DFT results

compound	system	theory	remark	result
T-phase (P4mm) PbTiO3 (001) layer between two grounded Cr (001) contacts	16 cation planes thick, ending in TiO2 below and PbO above, bcc Cr strained to fit the film, abrupt single-domain model, polarized away from the top interface, at the interface that the polarization points away from	r²SCAN+rVV10	not checked against measurements	density of atomic contacts across the interface between film-side O and electrode-side Cr 6.6 per nm²; minimum distance between O in the film and Cr in the electrode 1.71 Å; mean contact distance between the film's oxygen and the electrode's chromium atoms 1.71 Å; density of atomic contacts across the interface between film-side Pb and electrode-side Cr 6.6 per nm²; minimum distance between Pb in the film and Cr in the electrode 2.68 Å; mean contact distance between the film's lead and the electrode's chromium atoms 2.68 Å
reaction Pt(CH3)2(CO)2* → Pt(CH3)2(CO)* + CO* on Si-terminated PtSi(011) (axes b < a < c) precovered with 5.7 Cl per nm²	1.58 nm² cell	harmonic transition-state theory on rev-vdW-DF2	this method missed its lab check on clean surfaces' barriers; the surface itself rearranges; may be too fast, as any rise to the separated fragments isn't counted	log10(k1/s⁻¹), forward step, T = 200 °C 0.4; log10(k1/s⁻¹), forward step, T = 300 °C 2.7; log10(k1/s⁻¹), forward step, T = 400 °C 4.3